Simulation summary

CuY₃GeS₇ [P6₃] by r²SCAN => high-frequency relative permittivity 7.06, ionic contribution to the dielectric constant 8.16, index of refraction 2.66, double refraction 0.039, reflectivity below the band gap 0.205, αel 39.2 Å³ per formula unit